* Ta2CoCuAl4 in R-3m: SevenNet-0 (machine-learned potential) formation enthalpy -0.05 eV/atom
* Mn2FeIr2CoGa2 in P-4m2: DFT (PBEsol) formation enthalpy -0.23 eV/atom
* Mn2Zn5Ga in Pbam: MS0 (remark: doubtful: it includes the strain energy of another functional's geometry) formation enthalpy -0.11 eV/atom
* BaPtBiO6 in P-31m: TM (remark: doubtful: it includes the strain energy of another functional's geometry) formation enthalpy -1.26 eV/atom
* VMo2 in I4/mmm: WC (remark: doubtful: it includes the strain energy of another functional's geometry) formation enthalpy -0.12 eV/atom
* YbGa2Al2 in I4/mmm: WC (remark: doubtful: it includes the strain energy of another functional's geometry) formation enthalpy -0.38 eV/atom
* ordered InAs0.875Sb0.125 in R3: DFT (PBEsol) formation enthalpy -0.09 eV/atom
* Au2AgSb in P4/mmm: DFT (r2SCAN) formation enthalpy 0.06 eV/atom